When Pb2HfSnO6 in P4/mmm is calculated with r²SCAN, the electron band mass is 0.30 m0.
When GeHf2N4 in R3m is calculated with DFT-LDA, the electron band mass is 0.18 m0.
When GaAl7As4Sb4 in Cm (+1.5% biaxial strain in the (100) plane) is calculated with optB88-vdW, the electron band mass is 0.10 m0.
When Pb2CaI6 in P3m1 (-0.75% biaxial strain in the (0001) plane) is calculated with r2SCAN+D3(BJ), the electron band mass is 0.37 m0.